First-principles data

Ca4AuAgN2 (Amm2), (010) surface, 8.8 Å film by PBEsol → work function Φ 3.07 eV
(001)-oriented Nb8Fe surface (Fmmm, #69), slab thickness = 6.8 Å by r2SCAN (remark: doubtful) → work function Φ 4.69 eV
PtSnNb2S8 (Pm), sheet, 2 layers by r2SCAN+rVV10 → work function Φ 5.97 eV
VNi, slab model of the (110) surface, roughly 9 Å in thickness, a {100} face of the cubic parent, outermost nickel substituted with cobalt by HSE06 → work function Φ 4.39 eV
(11-20)-oriented Sc4Pt2CuZn surface (R-3m, #166), slab thickness = 4.6 Å by PBEsol → work function Φ 3.56 eV
Nb2Ru (I4/mmm), (001) surface, 9.6 Å film by optB88-vdW → work function Φ 4.23 eV
Co4Ni, slab model of the (110) surface, ~8 Å thick ({210} of the parent cubic lattice) by r2SCAN → work function Φ 4.33 eV
(111)-oriented Ir3Rh surface (Pm-3m, #221), slab thickness = 4.4 Å by r2SCAN → work function Φ 5.40 eV